Simulation summary

| Formula | Space group | Method | Remark | ΔE_mix vs. F4̄3m SiGe and F4̄3m SiC [meV atom⁻¹] |
|---|---|---|---|---|
| Si₂GeC | P4̄m2, #115 | LDA | doubtful: the cell and its end members may not have kept one structure | 413.0 |